DFT results

Compound	Space group	Case	Functional	Remark	Result
Ti4RuPd	#123	-	hybrid DFT (HSE06)	-	bulk modulus 170 GPa
BaGaBi	#156	-	DFT-LDA	-	volume 32 Å³/atom
LuCoIrGe2	#119	(001) biaxial strain, ε_∥ = +1.5%, ε_⊥ = 0	DFT (PBEsol)	-	lowest optical phonon at the zone centre (negative if imaginary) 84.44 cm⁻¹
AgMg2AlS4	#121	-	DFT (r2SCAN)	-	density 2.945 g/cm³; mean distance to the nearest neighbour 2.345 Å; lattice constant a 5.718 Å; lattice constant c 10.75 Å; mean distance from the Mg site to its 4 nearest neighbours 2.448 Å
InAu2Sb	#166	[1-100] axis strained uniaxially by +1.6%	DFT (r2SCAN)	without LO-TO splitting	highest zone-center phonon frequency 119 cm-1
NbTa4	I4/mmm	-	hybrid DFT (HSE06)	doubtful: it includes the strain energy of another functional's geometry	formation energy 0.0 eV/atom
CsC2O2	#12	[010] axis strained uniaxially by -1.2%	DFT (r2SCAN)	-	volume 19 Å³/atom
Na3HF2	P-3m1	-	DFT-LDA	-	calculated smallest direct gap 5.161 eV
WRh	#129	-	DFT (PBEsol)	-	formation energy -0.1 eV/atom
CsHS	P21/m	-	MACE-MPA-0 (machine-learned potential)	-	volume 31 Å³/atom
cadmium metastannate	#161	-	DFT (r2SCAN)	-	lowest optical phonon at the zone centre (negative if imaginary) 94.33 cm⁻¹; mean lattice thermal conductivity at 300 K 7.459 W/(m K); lattice thermal conductivity across the c axis at 300 K 7.588 W/(m K)
Pt2CuAl	P4/mmm	-	DFT (r2SCAN)	-	density of states within about 0.2 eV of the Fermi level 0.183 states/eV per atom; mean Fermi velocity 6.298 10⁵ m/s; shear modulus (Hill average) 91.86 GPa; Young's modulus (Hill average) 241.9 GPa; elastic constant C11 330.7 GPa; elastic constant C12 152.1 GPa
Mg2SnZnO4	#25	-	DFT-LDA	-	mean electronic relative permittivity 5.858; long-wavelength refractive index (mean over directions) 2.420
SrCa2F6	#162	-	vdW-DF-cx	-	bulk modulus 60 GPa
Al2Sn4O11	P-1	-	SevenNet-l3i5+D3(BJ) (machine-learned potential)	-	bulk modulus 131 GPa
MgPbS2	#186	-	r2SCAN+rVV10	-	lowest optical phonon at the zone centre (negative if imaginary) 21.26 cm⁻¹